Simulation summary

[r2SCAN] triclinic WScCa2S3O3 in P1: atomic volume = 17.3 Å^3/atom
[PBEsol] rhombohedral ScMgSe2 in R-3m: electron-phonon resistivity at 300 K = 40.5 micro-ohm cm
[rVV10] triclinic SnTlAgCl5F in P1: lowest zone-center optical phonon frequency (negative if imaginary) = 28.48 cm^-1
[r2SCAN+D4] monoclinic Zn2Mg4S4TeSe in Cm: direction-averaged optical dielectric constant = 4.665, long-wavelength refractive index n∞ averaged over polarisation directions = 2.160
[PET-OMat-S (machine-learned potential)] monoclinic PtPdV4 in P2/m: atomic volume = 14.1 Å^3/atom
[r2SCAN] BaCa5Sr2Ta4O18 in P-6: direction-averaged optical dielectric constant = 3.434, long-wavelength refractive index n∞ averaged over polarisation directions = 1.853, birefringence (ne − no) = -0.123
[HSE06] monoclinic Pb2La2S3OCl2 in Pm: computed Eg = 2.29 eV
[LDA] NaCaP in F-43m: effective mass of electrons = 1.03 m_e
[HISS] rhombohedral GaTi2N in R3m: DOS near EF (about ±0.2 eV) = 0.320 states/eV per atom, ⟨vF⟩ = 4.905 10⁵ m/s
[PBEsol] tetragonal In3AlBa in I4mm, using the BaMgIn3 cell parameters: DOS near EF (about ±0.2 eV) = 0.369 states/eV per atom, isotropically averaged Drude plasma energy = 4.196 eV, Drude ħω_p (ab-plane component) = 4.695 eV, orientation-averaged ρλ product = 23.38 10⁻¹⁶ Ω m², ρλ perpendicular to the c-axis = 19.53 10⁻¹⁶ Ω m², c-axis resistivity–mean free path product = 38.58 10⁻¹⁶ Ω m²
[r2SCAN+SOC] cubic Al7Cu in Fm-3m: computed Eg = 0.00 eV
[rVV10] rhombohedral CdSrAsI in R-3m, under biaxial strain of -1% in the (0001) plane: E_strained − E_unstrained = 1.382 meV per atom, average in-plane normal stress (+ tensile, − compressive) = -0.681 GPa